We ran SevenNet-l3i5 (machine-learned potential) on Hf3Zr3Ti2O16 [No. 5] (-0.5% isotropic strain within the (010) plane) and found that its energy relative to the unstrained cell is 0.519 meV/atom and its mean in-plane stress, positive in tension is -1.513 GPa.

When PrBi2O4I [No. 123] (+1% [100] uniaxial strain) is calculated with PBEsol, the net moment is 0.23 μB/atom.

When GaInAsSb [P3m1] is calculated with PET-MAD-S 1.6 (machine-learned potential), the elastic constant C44 is 23.24 GPa, the Poisson's ratio (Hill average) is 0.269, the Vickers hardness (empirical estimate) is 4.294 GPa, the longitudinal speed of sound in a polycrystal is 4.038 km/s, the transverse speed of sound in a polycrystal is 2.270 km/s and the elastic Debye temperature is 245.7 K.

We ran SevenNet-0 (machine-learned potential) on InAlMgO4 [No. 160] and found that its shear modulus (Hill average) is 58.14 GPa, its Young's modulus (Hill average) is 154.8 GPa, its elastic constant C11 is 229.2 GPa, its elastic constant C12 is 123.7 GPa, its elastic constant C13 is 107.0 GPa and its elastic constant C33 is 240.2 GPa.